Computed values

As on the S site (next to 1 Sb) in triclinic Rb2Ba3Cu2Sb2S10 [P-1, #2] (1 in 20) was studied in DFT (LDA) (remark: doubtful), where its total magnetic moment per cell equals 0.333 μB and its highest spin magnetic moment among all atomic sites equals 0.161 μB. Within SOGGA, the (010) surface of CuGeNO [Pmc21] (20.2 Å film) is found to have a valence band maximum below the vacuum level of 5.34 eV. monoclinic Mg3SnSTe2Se [Cm, #8] was studied in DFT-HSE06, where its crystallographic density D_x equals 4.709 g cm⁻³, its mean NN distance equals 2.729 Å, its unit cell dimension a equals 13.48 Å, its lattice constant b equals 4.050 Å, its cell parameter along the c axis equals 7.298 Å and its lattice angle β of the conventional cell equals 99.02 °. monoclinic Ba3Al2Bi4 [C2/m, #12] was studied in SevenNet-l3i5 (machine-learned potential), where its bulk modulus K equals 30 GPa. A neutral Al vacancy (next to 6 Al, 3 Co, 3 Ir and 2 Pt) in monoclinic Ir2Co2PtAl5 [C2/m, #12] (30-atom cell, from the pure elements) was studied in BLYP (remark: doubtful: it includes the strain energy of another functional's geometry), where its E_form equals 1.55 eV. Within WC, PtS [Fm-3m] is found to have a calculated band-gap energy of 0.00 eV. Experiment gives PtS (P42/mmc) an optical gap of 0.8 eV (298 K). Within DFT-PBEsol, Zr on the Ti site (site 1 of 2) in rhombohedral Ti2AlC [R3m, #160] (1 in 14) is found to have a substitution energy of 0.42 eV. Within DFT (LDA), rhombohedral SrMgZn2 [R-3m, #166] (remark: doubtful: it includes the strain energy of another functional's geometry) is found to have a ΔH_f of -0.14 eV/atom. Within DFT-PBEsol, monoclinic Cd2Zn4SSe5 [Cm, #8] is found to have a hole conductivity effective mass (directional harmonic mean) of 0.229 m0. Within DFT-r2SCAN, the (101) surface of MgSc4Al5 [P4/mmm] (9.3 Å film) is found to have an E_surf of 1.46 J/m². Within DFT-PBEsol, a (110)-oriented orthorhombic PtAu3 surface [Pmmm, #47] (9.3 Å film) is found to have an E_surf of 1.19 J/m². Within DFT-PBEsol, a (010)-oriented orthorhombic KNa2P surface [Pmmn, #59] (12.8 Å film) is found to have a valence band maximum below the vacuum level of 2.66 eV.